First-principles data

According to r²SCAN, a Ga atom (bonded to 4 O at 1.80 to 1.90 Å) in amorphous InGaZnO₄ with a low mass density of 5.24 g cm⁻³ (defect-free, quenched sample 1) (remark: such values missed their lab check; a learned potential made the glass; the sign means little, as η is near 1) has a nuclear quadrupole coupling constant C_Q of ⁷¹Ga of 19.8 MHz and a quadrupolar asymmetry parameter η_Q of 1.